When monoclinic GePdPtSi in #6 ((1,1) superlattice) is calculated with DFT-PBEsol, the average distance between Pt and its 10 nearest neighbours is 2.695 angstrom and the average distance between Pd and its 10 nearest neighbours is 2.693 angstrom.
When monoclinic Ge4Ni2PdPt in #6 ((1,1) superlattice) is calculated with DFT-PBE, the average distance between Pt and its 10 nearest neighbours is 2.726 angstrom and the average distance between Pd and its 10 nearest neighbours is 2.731 angstrom.